Formula; Functional; Remark; log10(kf/s⁻¹) at 200 °C, per site at unit coverages; log10(kf/s⁻¹) at 300 °C, per site at unit coverages; log10(kf/s⁻¹) at 400 °C, per site at unit coverages; Base-10 logarithm of the per-site reverse rate constant in s⁻¹ at 300 °C and unit coverages
the reaction CH3CO* + O* → CH2CO* + OH* on Ru(10-15); harmonic transition-state theory on r²SCAN+rVV10//rev-vdW-DF2; the same calculation in rev-vdW-DF2 missed its lab check on barriers; 2.1; 3.8; 5.1; 4.3
CH3C(O)CC(CH)O* + O* → CH2C(O)CC(CH)O* + OH* step on the (211) surface of Ir; harmonic transition-state theory on optB88-vdW//rev-vdW-DF2; the same calculation in rev-vdW-DF2 missed its lab check on barriers; 0.0; 2.2; 3.7; 1.4